First-principles data

[r2SCAN+rVV10] α-cristobalite SiO2(101) with 4.9 single silanols per nm², gain peak (mostly the O-H stretch of hydrogen-bonded OH bonded to Si) in the infrared difference spectrum (after less before, reacting groups only, field normal to the surface, 20 cm-1 line width) of the step O-H* + MoCl5 → O-MoCl4* + HCl, 1.6 nm² cell (remark: such values missed their lab check in r2SCAN+rVV10; the product may have lower forms): harmonic wavenumber = 3630 cm-1